Calculated properties

crystal; symmetry; method; remark; formation enthalpy [eV/atom]
Y2Zn2Al; P4/mbm; HSE; doubtful: it includes the strain energy of another functional's geometry; -0.43
Zr2TaSi2; P4/mbm; TM; doubtful: it includes the strain energy of another functional's geometry; -0.97
Rh4PtGa5; P4/mmm; PET-OMat-S (machine-learned potential); -; -0.62
ordered Zr0.5Ti1.5Ni2InSb; C2; GGA-PBEsol; -; -0.55
W4Mo4Cr; Fmmm; vdW-DF-C09; doubtful: it includes the strain energy of another functional's geometry; 0.04
ordered TiRu2Sn0.75Ge0.25; Pm-3m; GGA-PBEsol; -; -0.61
ordered Ba0.5Sr0.5LaCo2O5; I4/mmm; GGA-PBEsol; doubtful; -2.07
Ta2RuPt; I4/mmm; HSE; doubtful: it includes the strain energy of another functional's geometry; -0.60